Compound, Symmetry, Case, Method, Remark, Result
TbTl3, Pm-3m, -, hybrid DFT (HSE06), not the ground state, density of states within about 0.4 eV of the Fermi level 1.184 states/eV per atom; spin polarisation near the Fermi level -67.91 %; largest spin moment on one atom 6.103 μB
ZrAu3Al2, P63/mmc, "Pd substituting for Au (11-fold site), 1 in 18", DFT (PBEsol), -, density of states within about 0.4 eV of the Fermi level 0.422 states/eV per atom
rhombohedral Nb2Cr3Co, No. 166, "neutral antisite cobalt on the niobium sublattice, 24-atom cell", hybrid DFT (HSE06), -, density of states within about 0.4 eV of the Fermi level 0.459 states/eV per atom; spin polarisation near the Fermi level 4.02 %; net spin moment of the cell 18.05 μB; largest spin moment on one atom 2.256 μB
tetragonal RuIr6Ga, No. 123, -, hybrid DFT (HSE06), -, density of states within about 0.4 eV of the Fermi level 0.446 states/eV per atom
D019 MoCo3, P63/mmc, "Ca substituting for Co, 1 in 18", DFT (r2SCAN), doubtful, density of states within about 0.4 eV of the Fermi level 0.780 states/eV per atom; spin polarisation near the Fermi level -0.13 %; net spin moment of the cell 8.386 μB; largest spin moment on one atom 1.106 μB
oP10-FeB4, -, -, DFT-LDA, -, density of states within about 0.4 eV of the Fermi level 0.356 states/eV per atom
cubic NiCo3, No. 221, -, DFT (PBEsol), -, density of states within about 0.4 eV of the Fermi level 1.022 states/eV per atom; spin polarisation near the Fermi level -68.17 %; largest spin moment on one atom 1.725 μB
monoclinic Ti3C2O, No. 12, -, hybrid DFT (HSE06), -, density of states within about 0.4 eV of the Fermi level 0.263 states/eV per atom